Calculated properties

crystal, space group, theory, absorption of a small sphere in water (400 to 700 nm) [μm²/μm³], absorption of a small sphere in water (700 to 1350 nm) [μm²/μm³]
Ru2MoGe, P4/mmm, r2SCAN, 8.9, 3.7